First-principles data

monoclinic Be4IBrF6 [C2]
functional: r2SCAN
formation energy from the elements: -2.8 eV/atom